a Ge dangling bond (backed by two Ge and one Si) near the interface of SiO2 on relaxed Si0.25Ge0.75(001), 0.5 Å into the Si0.25Ge0.75 from interface 2, total charge 0, reaction: Ge• + H2O → Ge-OH + H | r2SCAN + transition-state theory with a kT/h prefactor (remark: one path at one site in one model; the released atom ends up bonded, not free; an end point may not be fully relaxed; more than one step, with one saddle converged; not checked against measurements) | log10(k_forward [s⁻¹]), ZPE included, at 125 °C -7.4 | log10(k_forward [s⁻¹]), ZPE included, at 400 °C 1.1
normal C-C bond near the interface between SiO2 and the polar faces of 4H-SiC (model 4), 1.1 Å into the 4H-SiC from interface 1, the Si face, (0001), of 4H-SiC against SiO2, total charge +1, reaction: among the atoms of C-H-C, a step that breaks C-H and forms C-C and O-H | HSE06 + transition-state theory with a kT/h prefactor (remark: one path at one site in one model; a more direct path may be much lower; not checked against measurements) | log10(k_forward [s⁻¹]), ZPE included, at 125 °C -1.5 | log10(k_forward [s⁻¹]), ZPE included, at 400 °C 4.6